Computed values

Compound & Case & Method & Remark & Result \\
\hline
OH-functionalized 4H-SiC(0001) with one group on each top-layer Si atom & reaction Ru(tmm)(CO)3 → Ru(tmm)(CO)2* + CO (Ru(tmm)(CO)3 = tricarbonyl(trimethylenemethane)ruthenium), lateral cell area: 0.98 nm² & r2SCAN+rVV10 & not checked against measurements; on the hexagonally stacked one of this polytype's two terraces & net reaction energy with reactants and products at infinite separation 1.14 eV \\
the reaction SiHBr2* → SiHBr* + Br* on Si-terminated Mo3Si(110) & - & r2SCAN+rVV10//rev-vdW-DF2 & not checked against measurements & reaction energy E$_{rxn}$, non-interacting separate adsorbates -0.18 eV \\
the reaction Al(CH3)2* + MoO2F2* → Al(CH3)2F* + MoO2F* on Mo(110) & - & optB88-vdW//rev-vdW-DF2 & this method puts whole depositions too far uphill; a pose with a barely broken bond is lower & reaction energy E$_{rxn}$, non-interacting separate adsorbates -0.70 eV \\
HCOOH* dissociation to COOH* + H* on CH$_2$CHCH$_2$/Rh(111) with 3.0 CH$_2$CHCH$_2$ species/nm² & simulation cell of 1.01 nm² in the surface plane & r2SCAN+rVV10//rev-vdW-DF2 & not checked against measurements; the slab's lower magnetic state isn't used & reaction energy E$_{rxn}$, non-interacting separate adsorbates -0.97 eV \\
methylated amorphous SiO2 (a model of SiOCH), with 2.8 Si-CH3 and 1.4 OH per nm² & reaction [C2H3O2]* + Ru(acac)3 → acac* + [C2H3O2]Ru(acac)2 (Ru(acac)3 = tris(acetylacetonato)ruthenium) at a full inhibitor layer of acetic acid (bound by AcOH + OH* → C2H3O2* + H2O; 0.7 per nm²), 1.45 nm² cell & r2SCAN+rVV10 & not checked against measurements; one patch of a glass that a learned potential made; the slab may have a lower form & net reaction energy with reactants and products at infinite separation 0.60 eV \\
the reaction B2* → 2 B* on Si-terminated CoSi2(111) & - & optB88-vdW//rev-vdW-DF2 & not checked against measurements & reaction energy E$_{rxn}$, non-interacting separate adsorbates 0.93 eV \\
the reaction WO(C2H5)Cl3* → WO(C2H4)Cl3* + H* on W(110) & - & optB88-vdW//rev-vdW-DF2 & this method puts whole depositions too far uphill; a bond is so stretched that an adsorbate may be little more than its pieces & reaction energy E$_{rxn}$, non-interacting separate adsorbates -0.55 eV \\
reaction MoCl4* + SiH3* → MoCl3* + SiH3Cl* on Si-terminated hexagonal MoSi2(10-11) & - & rev-vdW-DF2 & this method puts whole depositions too far uphill; the surface itself rearranges & reaction energy E$_{rxn}$, non-interacting separate adsorbates -0.03 eV \\
Si0.5Ge0.5(100), with OH on each dimer's Si and H on its Ge, on alternate sides of the row & reaction Ge-H* + aniline → Ge-NHPh* + H2, lateral cell area: 1.22 nm² & ωB97M-V//r2SCAN+rVV10 & not checked against measurements; one random arrangement of the alloy & energy of the adsorbed products relative to the separated reactants -0.37 eV; net reaction energy with reactants and products at infinite separation -0.26 eV; desorption energy E$_{des}$ of the gas-phase product 0.12 eV \\
hydroxylated HfO$_2$ (monoclinic) ($\bar{1}$11), 2.3 terminal + 2.3 bridging OH/nm^2 & reaction O-H* + MoCl5 → O-MoCl4* + HCl (first ligand exchange), 1.31 nm² slab cell & RPBE//r2SCAN+rVV10 & not checked against measurements & ΔE$_{rxn}$ from the separated reactants to the separated products, at the most favourable site found -0.70 eV \\
the reaction cyclo[CH2CH2CH2CHCH]* → cyclo[CH2CH2CHCHCH]* + H* on Sc/Si-terminated ScSi(010) (axes c < a < b) & - & optB88-vdW//rev-vdW-DF2 & not checked against measurements; the program warned about an electronic state & reaction energy E$_{rxn}$, non-interacting separate adsorbates -0.28 eV \\
reaction Ru(CH3)Cp(CO)2* → Ru(cyclo[CCHCHCHCH])(CH3)(CO)2* + H* on Ru(0001) & - & optB88-vdW//rev-vdW-DF2 & this method puts whole depositions too far uphill & reaction energy E$_{rxn}$, non-interacting separate adsorbates -1.38 eV \\